First-principles data

crystal & symmetry & method & result \\
\hline
diamond cubic Si & Fd-3m, #227 & r²SCAN & mean Bader charge on silicon atoms 0.00 e \\
orthorhombic perovskite BaCeO3 & Pnma, #62 & r²SCAN & mean Bader charge on barium atoms 1.57 e; mean Bader charge on cerium atoms 2.32 e; mean Bader charge on oxygen atoms -1.30 e \\
La2Si2O7 & P1 & r²SCAN & mean Bader charge on lanthanum atoms 2.26 e; mean Bader charge on silicon atoms 3.30 e; mean Bader charge on oxygen atoms -1.59 e \\
Ac1 N3 W1 & R3c, #161 & r²SCAN & mean Bader charge on actinium atoms 2.15 e; mean Bader charge on tungsten atoms 2.56 e; mean Bader charge on nitrogen atoms -1.57 e \\
CuMgPtO4 & Imma & r2SCAN+U & mean Bader charge on copper atoms 1.21 e; mean Bader charge on magnesium atoms 1.75 e; mean Bader charge on platinum atoms 1.61 e; mean Bader charge on oxygen atoms -1.14 e \\
C24H18Cl2N4O2 & P-1, #2 & r2SCAN+rVV10 & mean Bader charge on carbon atoms 0.18 e; mean Bader charge on hydrogen atoms 0.27 e; mean Bader charge on oxygen atoms -1.24 e; mean Bader charge on nitrogen atoms -1.31 e; mean Bader charge on chlorine atoms -0.77 e \\
C16H11FO4 & P-1, #2 & r2SCAN+rVV10 & mean Bader charge on carbon atoms 0.25 e; mean Bader charge on hydrogen atoms 0.13 e; mean Bader charge on oxygen atoms -1.18 e; mean Bader charge on fluorine atoms -0.70 e \\
Be1 Ca1 F5 Na1 & C2/c, #15 & r²SCAN & mean Bader charge on sodium atoms 0.92 e; mean Bader charge on calcium atoms 1.68 e; mean Bader charge on beryllium atoms 1.78 e; mean Bader charge on fluorine atoms -0.88 e \\